Crystal	Space group	measured	Method	Remark	Energy of formation [eV/atom]
NaSbTe2	R-3m	-	PET-OMat-S (machine-learned potential)	-	-0.46
ZrMoN2	P-6m2	-	MACE-MPA-0 (machine-learned potential)	-	-0.86
AlSb	P4/mmm	AlSb (cubic, F-43m): formation enthalpy = -50.2 kJ/mol (298 K)	MACE-MPA-0 (machine-learned potential)	-	0.21
YReFe11	Imm2	-	DFT-PBE	-	-0.02
SbTe	Fm-3m	-	PET-OMAD-S (machine-learned potential)	-	-0.01
WCo2	I4/mmm	-	DFT-PBE	doubtful: it includes the strain energy of another functional's geometry	0.15
NaMn2F7	Cmmm	-	PBE+U	-	-2.73
CdCuSSe	R3m	-	PW91	doubtful: it includes the strain energy of another functional's geometry	-0.20
AuBiF4	Cmmm	-	r²SCAN+D3(BJ)	-	-1.67
MnFePtAl	F-43m	-	DFT-PBEsol	-	-0.41
TiWO4	Cmmm	-	DFT (r2SCAN)	doubtful: it includes the strain energy of another functional's geometry	-2.62
GeO2	I4_1/amd	GeO2 (amorphous): formation enthalpy = -128.3 kcal/mol (298 K, glass)	DFT-PBEsol	-	-1.67
rutile RuO2	-	formation enthalpy = -305 kJ/mol	DFT-PBE	-	-1.06
AgLiSO4	P63	-	DFT-PBE	-	-1.35
WSiC2	P3m1	-	LAK	doubtful: it includes the strain energy of another functional's geometry	0.21
LiZn2O3	C2/c	-	DFT (r2SCAN)	doubtful: it includes the strain energy of another functional's geometry	-1.49